Simulation summary

cubic BN, silicon at the boron position (Si_B), defects of charge +1, ignoring scattering from mobile carriers | HSE06 (partly with r2SCAN force constants) + T-matrix and Boltzmann transport (remark: the same calculation in r2SCAN missed its lab check on dopants that give free carriers; the defect's scattering is probably a little low) | lattice thermal conductivity κL (300 K, 1e17 defects/cm³): 904 W/m-K | lattice thermal conductivity at 300 K for a defect concentration of 1 × 10¹⁸ cm⁻³: 893 W/m-K | lattice thermal conductivity κl (300 K, 1e19 defects/cm³): 813 W/m-K | lattice thermal conductivity at 300 K for a defect concentration of 1 × 10²⁰ cm⁻³: 550 W/m-K | kL (300 K, defect conc. 1e21 cm⁻³): 257 W/m-K
Pd4 Sc5 Si6 in No. 71, structure optimized with r2SCAN, axes chosen so that c > b > a | DFT-r2SCAN | ballistic conductance per unit area across the (111) plane: 0.253 ×10¹⁵ S/m²
gas-phase dissociative electron attachment e⁻ + La(OMe)2 → La(OMe) + OCH3⁻ | PBE0-D3(BJ)//ωB97X-D3(BJ) (remark: not checked against measurements) | thermodynamic threshold (T = 0 K): 3.16 eV
alpha-Si3N4, indium at the silicon position (In_Si), 6c Wyckoff site, 4 N neighbors, mean distance 1.74 Å | DFT-r2SCAN | no. of unpaired e⁻ (charge +1): 0.0 | no. of unpaired e⁻ (charge 0): 1 | no. of unpaired e⁻ (charge -1): 0.0 | no. of unpaired e⁻ (charge -3): 0.0
SiH2OC(CH3)(CHC(CH3)(O))* → acac* + SiH2* on Ir(111), acac: acetylacetonate | rev-vdW-DF2 (remark: this method missed its lab check; a pose with a barely broken bond is lower; only an estimate, as no saddle converged; further bonds break past the saddle; the top lies below the separated reactants or products) | energy barrier for the surface reaction from the adsorbed initial state: 0.09 eV
dissociative electron attachment to gas-phase As(O)H yielding O⁻ and AsH | B2GP-PLYP-D3(BJ)//ωB97X-D3(BJ) (remark: not checked against measurements) | thermodynamic threshold (T = 0 K): 3.23 eV
Langmuir–Hinshelwood step cyclo[C(CHC)CHCHCHCH](a) + O(a) → cyclo[C(CHC)CCHCHCH](a) + OH(a) over Ru(0001) | harmonic transition-state theory on optB88-vdW//rev-vdW-DF2 (remark: the same calculation in rev-vdW-DF2 missed its lab check on barriers) | log10 k_fwd (s⁻¹ per site, unit coverages) at 200 °C: -6.7 | log10 k_fwd (s⁻¹ per site, unit coverages) at 300 °C: -3.3 | log10 k_fwd (s⁻¹ per site, unit coverages) at 400 °C: -0.9 | log10 of the reverse rate constant in s⁻¹ at 300 °C, per site at unit coverages: 8.0
Si(100)-(2×1), with one H on each dimer atom, O atom (in CO2; bonded to C) of reacted CO2 (inserted into a surface Si-Si bond), coverage 0.85 per nm² | r2SCAN ΔSCF on r2SCAN+rVV10 geometries (remark: not checked against measurements; other products may be lower) | initial-state O 1s chemical shift referenced to C-bonded O in the free CO2 molecule: -2.33 eV
Ni2 Si1 in No. 62, (001) surface plane, outer planes as cut: Ni/Si/Ni/Ni at depths of 0.0/0.4/1.0/1.7 Å, axes: 5.0 × 3.7 × 7.0 Å | RPBE//rev-vdW-DF2 (remark: not checked against measurements) | workfunction: 4.36 eV; vs measured: Ni2 Si1 (Pnma): work function 4.9 eV
4H-SiC (P63mc) at a substitutional Sn doping level of 3.8×10²⁰/cm³ (0.781% of C lattice sites), dopants: neutral and periodic, site: hexagonal, neighbors: 4 Si, lattice: undoped r2SCAN, site symmetry: 3m, SOC: off | TASK on r2SCAN geometries (remark: not checked against measurements; another form is close in energy, and other methods may prefer it) | computed mean energy of the Sn p level in the gap (above the valence band edge): 0.79 eV | computed bottom of the Sn p level in the gap (above the valence band edge): 0.58 eV | computed top of the Sn p level in the gap (above the valence band edge): 1.12 eV | electron filling of the tin p level in the bandgap: 100 % | share on Sn of the Sn p level in the gap: 33 %
bare Mo(110), reaction GaMe3 → C3H8Ga* + H* (by C-H scission; GaMe3 = trimethylgallium) at a full inhibitor layer of (dimethylamino)trimethylsilane (bound by SiMe3(NMe2) → SiC5H14N* + ½ H2; 2.0 per nm²), 1.54 nm² cell, gas at 10 Pa | transition-state theory on optB88-vdW//r2SCAN+rVV10 (remark: not checked against measurements; from a constrained structure, not a true saddle; other bonds change too; the inhibitors move aside, over an unknown barrier; the top may be a constrained point on the way into the layer; with estimated vibrations) | base-10 logarithm of the unimolecular rate constant from the adsorbed state in s⁻¹ at 250 °C: 3.5
Cu, substitutional titanium atom (Ti_Cu) | DFT-r2SCAN (remark: the same calculation in PBEsol missed its lab check) | relaxation volume: 5.2 Å3 | strain derivative of the formation energy under tensile biaxial strain in the (111) plane: -68 meV/% | dE_f/dε (uniaxial stress ∥ [100], tensile ε > 0): -9 meV/%
the aqueous cleavage of the Si-H bond of Si(OSiH3)3-H (a cluster model of silicon's native oxide) by H2F3⁻, 3 further explicit waters, etchant at 1 mol/L, associative path | r2SCAN-D4/SMD//B3LYP-D4 (remark: this method missed its lab check) | ΔG of the product complex vs. separated reactants (25 °C): -86.6 kJ mol⁻¹
anatase TiO2 in No. 141, hydrogen–hydrogen defect pair (H_i–H_i), q = +2 | DFT-r2SCAN (remark: such values missed their lab check) | average change in oxygen 1s binding energy from its perfect-crystal value for 2 atoms 1.6 Å from the defect center (initial-state approximation): 0.93 eV | average change in oxygen 1s binding energy from its perfect-crystal value for 4 atoms 2.3 Å from the defect center (initial-state approximation): 0.09 eV | average change in oxygen 1s binding energy from its perfect-crystal value for 2 atoms 3.2 Å from the defect center (initial-state approximation): 0.16 eV | average change in oxygen 1s binding energy from its perfect-crystal value for 2 atoms 4.2 Å from the defect center (initial-state approximation): 0.29 eV | average change in oxygen 1s binding energy from its perfect-crystal value for 2 atoms 4.3 Å from the defect center (initial-state approximation): 0.29 eV | average change in oxygen 1s binding energy from its perfect-crystal value for 2 atoms 5.6 Å from the defect center (initial-state approximation): 0.27 eV
gaseous MoH2Cp2 | ωB97X-D3(BJ) | permanent dipole moment: 1.38 D
Au(SO3)2³⁻ (aq), linear, singlet, ligand bound by 2 S; ligand, in any protonation state: sulfite | ωB97M-V/SMD//B3LYP-D4 with no outer waters | intrinsic atomic orbital partial charge on gold: 0.12 e | mean intrinsic atomic orbital (IAO) charge per SO3 ligand: -1.56 e
4H-SiC in No. 186, magnesium at the carbon position (Mg_C), 4H, Mg_C(k), q = 0, relaxed to an off-site Mg_i–V_C-like geometry, n_def = 1×10²⁰ cm⁻³ | r2SCAN + T-matrix and Boltzmann transport (remark: this method missed its lab check) | ⟨τph-def⁻¹⟩ at 2 THz (mass difference only): 0.014 ns⁻¹ | ⟨τph-def⁻¹⟩ at 3 THz (mass difference only): 0.073 ns⁻¹ | ⟨τph-def⁻¹⟩ at 4 THz (mass difference only): 0.25 ns⁻¹ | ⟨τph-def⁻¹⟩ at 6 THz (mass difference only): 1.7 ns⁻¹ | ⟨τph-def⁻¹⟩ at 8 THz (mass difference only): 8.7 ns⁻¹ | ⟨τph-def⁻¹⟩ at 12 THz (mass difference only): 8.1 ns⁻¹
CCHCHCHCHC* on Si-terminated TiSi(210) (cell axes b < c < a) | rev-vdW-DF2 | q_Bader(ads): -2.83 e | Δφ on adsorption at 0.97 nm² per adsorbate: -0.18 eV | highest unscaled harmonic adsorbate frequency ω_max: 3062 cm^-1
the reaction Al(CH3)3Cl* → Al(CH3)2Cl* + CH3* on Al-terminated Al3Ti(110) | RPBE//rev-vdW-DF2 (remark: this method puts whole depositions too far uphill; an adsorbate has partly split) | ΔE of reaction with adsorbates at infinite separation: -0.13 eV
TiCpCl3 adsorbed on N/Ti-terminated TiN(100) | rev-vdW-DF2 (remark: this method missed its lab check on binding energies) | harmonic free energy of adsorption at 10 Pa and 200 °C: -0.60 eV | harmonic free energy of adsorption at 10 Pa and 300 °C: -0.33 eV | harmonic free energy of adsorption at 10 Pa and 400 °C: -0.07 eV
interstitial lithium within the layer of free-standing single-layer 2H-MoSe2 | rev-vdW-DF2 | stable charge state at midgap Fermi level: 0.00 e
Sr + Ta system (two neutral atoms in free space), spin-polarized (unrestricted), lowest state found | scalar-relativistic r2SCAN (remark: spin-contaminated, so the true ground state's may differ) | net number of unpaired electrons at 2.4 Å: 5 | net number of unpaired electrons at 2.6 Å: 5
polar orthorhombic Pca2_1 phase of ZrO2 with 12.5% of its cations replaced by Y clustered on neighbouring sites and 3.12% of its O sites vacant for charge compensation, Zr28Y4O62 supercell, cell shape and volume relaxed to zero stress | r2SCAN+rVV10 (remark: the polar phase is strongly distorted) | cell volume per cation: 34.51 Å3 | average anion off-centering along the polar direction, relative to the fluorite sites: 0.207 Å
the aqueous reaction H3PO4 + GeH(OH)(GeH3)2 → H2O + P(O)(OH)2(OGeH(GeH3)2), undissociated molecules at 1 mol/L in pure water, no explicit solvent | DLPNO-CCSD(T)/CBS//B3LYP-D4 plus ωB97M-V/SMD solvation (remark: checked against only a few measurements) | Gibbs free energy of reaction at 25 °C: -14.2 kJ mol⁻¹
the gas-phase dissociation NiHI⁺ (rearranged) → NiH⁺ + I | ωB97M-V//ωB97X-D3(BJ) (remark: not checked against measurements) | E_diss at 0 K: 2.73 eV
polar orthorhombic ZrO2 (space group 29) with cation-site Gd at 6.25% and compensating O vacancies on 1.56% of the O sublattice, (001)-oriented film, ε = +3% (biaxial), one Zr30Gd2O63 special quasirandom structure, monodomain, x1 along the long cell axis, x3 along P referenced to fluorite | DFT (LDA) (remark: not checked against measurements) | stiffness coefficient C11: 250 GPa | stiffness coefficient C22: 338 GPa | stiffness coefficient C33: 325 GPa | stiffness coefficient C23: 110 GPa | stiffness coefficient C13: 87 GPa | stiffness coefficient C12: 73 GPa
H-covered, 2×1-reconstructed Si0.5Ge0.5(001) surface, reaction H* + H* → H2(g) (recombinative desorption) at the two atoms of one dimer (Si-H and Si-H), lateral cell area of 2.46 nm² | HSE06-D3(BJ)//r2SCAN+rVV10 (remark: not checked against measurements; one random arrangement of the alloy) | energy of reaction to the separated products: 2.13 eV | reaction energy, final state = products on the surface before desorption: 2.06 eV | energy of desorption of the gaseous product: 0.07 eV
bixbyite In2O3(111) fluorinated to 3.4 bridge-bonded F atoms nm⁻², surface In atom (bonded to 3 O and 3 F; 1.5 Å below the surface's top heavy atom) | PBEsol ΔSCF on r2SCAN+rVV10 geometries (remark: its lab check passed, but had no case like this; its calibration, in a metal, may not carry over) | EB(In 3d5/2) (E_vac = 0, calibrated to one experimental line): 450.59 eV
the reaction Ta((CH3)3CNH2)(NH2)* → Ta(NH2)* + (CH3)3CNH2* on N-terminated ε-TaN(10-11) | harmonic transition-state theory on rev-vdW-DF2 (remark: this method missed its lab check on barriers) | log10(k1/s⁻¹), forward step, T = 200 °C: 1.2 | log10(k1/s⁻¹), forward step, T = 300 °C: 3.3 | log10(k1/s⁻¹), forward step, T = 400 °C: 4.8 | log10 of the reverse rate constant in s⁻¹ at 300 °C, per site at unit coverages: 1.4
a-SiOC (9 at.% C, H-free, Si42C10O64 supercell), reaction Si-O + HCl → Si-Cl + H-O of one molecule with one Si-O bond, one representative site, d(Si–O) = 1.66 Å, ∠Si–O–Si = 129°, attacked Si bound to 3 O + 1 C, leaving O to 2 Si | transition-state theory on r2SCAN+rVV10 (remark: not checked against measurements; the glass is a bond-switching model; no tunnelling or back reaction) | base-10 logarithm of the ZPE-inclusive rate prefactor in s⁻¹ at 25 °C: 11.0 | log₁₀ k (k in s⁻¹, from the reactant complex, 400 °C): -5.3 | reaction rate per bond at 400 °C in equilibrium with a gas reservoir at 1 bar (log10 of the value in s⁻¹): -8.9 | base-10 logarithm of the ZPE-inclusive rate prefactor in s⁻¹ at 400 °C: 11.2 | log₁₀ k (k in s⁻¹, from the reactant complex, 900 °C): 1.7 | reaction rate per bond at 900 °C in equilibrium with a gas reservoir at 1 bar (log10 of the value in s⁻¹): -3.0
tetragonal (P42/nmc) ZrO2 with Ga on 6.25% of the cation sites and compensating vacancies on 1.56% of the O sites, clamped to the polar phase's (111) plane at 0% biaxial strain, in its own lowest orientation, one quasi-random Zr30Ga2O63 cell | r2SCAN+rVV10 | density: 6.016 g/cc | effective polar vibrational mode frequency: 221 cm^-1
fluorinated hexagonal wurtzite (P6_3mc) ZnO(10-10) with 11.9 F/nm², reaction Zn(C2H5)* + F* + Zn(C2H5)2(g) → Zn(C2H5)2* + ZnF(C2H5)(g) at a top Zn atom (originally bonded to 4 F and 1 O), A = 1.34 nm² per surface cell | ωB97M-V//r2SCAN+rVV10 (remark: not checked against measurements; a state may be metastable; the surface is metastable, as it has a lower form) | reaction energy of ligand uptake: 0.47 eV